[transition-state theory on rev-vdW-DF2//r²SCAN+rVV10 (no better than guessing on published processes)] bare Ru(0001) versus amorphous Si2N2O with 1.7 NH2, 3.4 OH and 3.4 NH per nm², initial uptake of bis(ethylcyclopentadienyl)ruthenium after the inhibitor aniline (100 Pa; a full layer wherever it stays), precursor at 10 Pa (remark: this method missed its lab check on sticking probabilities; first steps on ideal surfaces, not a film's selectivity; one patch of a glass that a learned potential made; the slab has a lower form; this approach missed its lab check on selectivity; uptake on Ru(0001) may be too high; uptake on Si2N2O may be too high): log10 of the ratio of the uptake rate on Ru(0001) to that on Si2N2O at 150 °C = 23.8, log10 of the ratio of the uptake rate on Ru(0001) to that on Si2N2O at 250 °C = 19.1, log10 of the ratio of the uptake rate on Ru(0001) to that on Si2N2O at 350 °C = 15.9